{"formula": "Mo (110), bare", "case": "reaction HexSH → C6H13S* + H* (by S-H scission; HexSH = hexanethiol), 1.12 nm² cell, gas at 10 Pa", "xc": "transition-state theory on optB88-vdW//r²SCAN+rVV10", "remark": "r2SCAN+rVV10 missed its lab check on sticking probabilities; an upper limit; no saddle was found", "log10 of the reaction probability at 250 °C": 0.0}
{"formula": "amorphous Al2O3 film surface with an areal OH density of 7.2/nm²", "case": "reaction [C4H10O3P]* + Mo(PhEt)2 → [C4H10O3P]Mo(PhEt)* + PhEt (Mo(PhEt)2 = bis(ethylbenzene)molybdenum) at a full inhibitor layer of butylphosphonic acid (bound by BuPO3H2 + OH* → PC4H10O3* + H2O; 5.4 per nm²), less one molecule per cell,, 1.11 nm² cell, gas at 10 Pa", "xc": "transition-state theory on HSE06-D3(BJ)//r²SCAN+rVV10", "remark": "not checked against measurements; from a constrained structure, not a true saddle; one patch of a glass that a learned potential made; the products lie above the transition state; the reference layer relaxed to a lower form; the slab has a lower form; with estimated vibrations", "log10 of the reaction probability at 250 °C": -23.2}